HfZrO4 (space group Pc), La on Hf's site next to interstitial H, polar orthorhombic phase, Hf and Zr in alternate (001) planes, charge -1, spin 1/2, about C1 symmetry, nucleus: Zr with 7 O at 2.07 to 2.30 Å, with the most spin | hybrid DFT (HSE06) (remark: hardly checked against measurements for such a metal; this charge is never the stable one; much of the isotropic part may be the PAW potential's error; the isotropic part is numerically unsure by about 3 MHz; the orbital term is left out, and may be large; the isotropic part lacks core polarization) | A(⁹¹Zr) principal value (smallest in magnitude): -14.3 MHz | ⁹¹Zr principal hyperfine coupling constant of intermediate magnitude: 32.8 MHz | ⁹¹Zr principal hyperfine coupling constant of largest magnitude: 36.4 MHz